First-principles data

| Compound | Functional | Remark | Result |
|---|---|---|---|
| Cm ScAl3N4(010) [wurtzite (11-20)] on R3m MoS2(0001) | r²SCAN+rVV10 | - | interface separation energy 0.439 J/m^2; shortest film–substrate distance 2.85 Å; interfacial dipole -0.278 eV |
| film of Cmcm HfTe5 (010) on Fm-3m Au (111) | r²SCAN+rVV10 | - | interface separation energy 0.527 J/m^2; shortest film–substrate distance 2.79 Å; contact potential -0.914 eV |
| film of P-3m1 Sb2Te (0001) on P63/m Si3N4 (10-10) | r²SCAN+rVV10 | this method failed a lab check: work of separation | interface separation energy 1.07 J/m^2 |
| film of Cmc21 K2Se3 (010) on Cmce Bi2TeO6 (010) | r²SCAN+rVV10 | - | interface separation energy 0.803 J/m^2; shortest film–substrate distance 2.63 Å; interfacial dipole -2.02 eV |
| film of Fd-3m YRh2 (110) on Im-3m Li (110) | r²SCAN+rVV10 | - | interface separation energy 2.31 J/m^2; shortest film–substrate distance 2.35 Å; contact potential 0.938 eV |
| film of Fm-3m Ag (100) on I4/m Ti4O5 (001) | r²SCAN+rVV10 | - | interface separation energy 1.37 J/m^2; shortest film–substrate distance 2.58 Å; contact potential 2.20 eV |
| film of Pm-3m SrTiO3 (100) on P63mc InN (10-10) | r²SCAN+rVV10 | - | interface separation energy 1.64 J/m^2; shortest film–substrate distance 1.91 Å; interfacial dipole 0.413 eV |
| film of P63/mmc Mg (0001) on P-31m Ta2N (0001) | r²SCAN+rVV10 | - | interface separation energy 3.17 J/m^2; shortest film–substrate distance 3.01 Å; contact potential -1.10 eV |
| film of R-3 MgPSe3 (0001) on R-3m Sb2Te3 (0001), fit 2 | r²SCAN+rVV10 | - | interface separation energy 0.216 J/m^2; shortest film–substrate distance 3.70 Å; interfacial dipole -0.0363 eV |
| Fm-3m ZrC(100) on P63/mmc BaAgP(0001) | r²SCAN+rVV10 | this method failed a lab check: work of separation | interface separation energy 0.661 J/m^2 |
| film of R-3 MgTiO3 (0001) on Fm-3m MgS (100) | r²SCAN+rVV10 | - | interface separation energy 0.607 J/m^2; shortest film–substrate distance 2.12 Å; interfacial dipole -0.787 eV |
| film of P42/mnm TiO2 (110) on F-43m InAs (110) | r²SCAN+rVV10 | - | interface separation energy 0.251 J/m^2; shortest film–substrate distance 1.79 Å; interfacial dipole 1.03 eV |
| P63/mmc PtSb(10-11) on Im-3m W(110) | r²SCAN+rVV10 | - | interface separation energy 3.40 J/m^2; shortest film–substrate distance 2.56 Å; contact potential -0.381 eV |
| film of I4/mmm Ba4As2O (001) on Immm LiC (011) | r²SCAN+rVV10 | - | interface separation energy 0.549 J/m^2; shortest film–substrate distance 2.50 Å; interfacial dipole 0.0662 eV |
| film of Pnna GeAsSe (001) on I4/mmm Ca4P2O (001) | r²SCAN+rVV10 | - | interface separation energy 0.500 J/m^2; shortest film–substrate distance 3.07 Å; interfacial dipole 0.839 eV |
| NiAl (110) on a ZrN (001) substrate | r²SCAN+rVV10 | - | work of interfacial separation per unit area 2.35 J/m^2; work of adhesion (capped at twice the metal surface energy) 2.35 J/m^2; contact angle 79.8 deg; metal–substrate distance 2.39 Å |
| film of P63/mmc Hf3Al3C5 (0001) on P63/mmc Hf (0001) | r²SCAN+rVV10 | - | interface separation energy 3.30 J/m^2; shortest film–substrate distance 2.83 Å; contact potential -1.36 eV |
| P63/mmc BN(0001) on C2/c MgGeO3(110) | r²SCAN+rVV10 | - | interface separation energy 0.320 J/m^2; shortest film–substrate distance 2.58 Å; interfacial dipole -0.0892 eV |
| Fd-3m NdPt2(111) on R-3m Ba3Nb2O8(0001) | r²SCAN+rVV10 | this method failed a lab check: work of separation | interface separation energy 1.30 J/m^2 |
| Fm-3m Ag(100) on C2/m Pt3Si(11-1), fit 2 | r²SCAN+rVV10 | - | interface separation energy 2.65 J/m^2; shortest film–substrate distance 2.65 Å; contact potential -1.05 eV |
| film of R-3m KNdS2 (10-11) on P42/mnm SnO2 (100) | r²SCAN+rVV10 | - | interface separation energy 0.769 J/m^2; shortest film–substrate distance 2.42 Å; interfacial dipole -2.11 eV |
| film of P-3m1 Ba5Nb4O15 (0001) on Pnma Ca2Si (100) | r²SCAN+rVV10 | - | interface separation energy 1.26 J/m^2; shortest film–substrate distance 2.25 Å; interfacial dipole -0.443 eV |
| film of P6/mmm YSi2 (10-10) on Fm-3m TaN (100) | r²SCAN+rVV10 | - | interface separation energy 1.87 J/m^2; shortest film–substrate distance 2.34 Å; contact potential 1.43 eV |
| P63/mmc V2AlC(0001) on P63/mmc Ru(10-10), fit 3 | r²SCAN+rVV10 | - | interface separation energy 5.87 J/m^2; shortest film–substrate distance 2.20 Å; contact potential -0.0912 eV |
| film of Fm-3m Pd (111) on P63/mcm Ti5Si3 (0001) | r²SCAN+rVV10 | - | interface separation energy 5.04 J/m^2; shortest film–substrate distance 2.40 Å; contact potential 2.02 eV |
| film of Cmcm TaB (010) on Fm-3m KCl (100) | r²SCAN+rVV10 | this method failed a lab check: work of separation | interface separation energy 0.486 J/m^2 |
| film of Fm-3m Mg2Sn (110) on Fm-3m RbBr (110) | r²SCAN+rVV10 | - | interface separation energy 0.503 J/m^2; shortest film–substrate distance 2.94 Å; interfacial dipole 2.05 eV |
| film of I222 Ag2BaSnS4 (001) on Fd-3m C (100) | r²SCAN+rVV10 | - | interface separation energy 1.36 J/m^2; shortest film–substrate distance 1.81 Å; interfacial dipole -0.588 eV |
| film of Fm-3m NdSb (100) on Fm-3m Al (100) | r²SCAN+rVV10 | - | interface separation energy 1.11 J/m^2; shortest film–substrate distance 2.81 Å; contact potential -0.381 eV |
| film of Fm-3m TbN (100) on F-43m InP (110) | r²SCAN+rVV10 | - | interface separation energy 0.708 J/m^2; shortest film–substrate distance 2.33 Å; interfacial dipole -1.64 eV |
| film of I4/mmm In (101) on Fm-3m HoAs (100) | r²SCAN+rVV10 | - | interface separation energy 0.875 J/m^2; shortest film–substrate distance 2.82 Å; contact potential -0.0938 eV |
| Fm-3m Cu(100) on Cmc21 Bi2GeO5(100) | r²SCAN+rVV10 | this method failed a lab check: work of separation | interface separation energy 1.30 J/m^2 |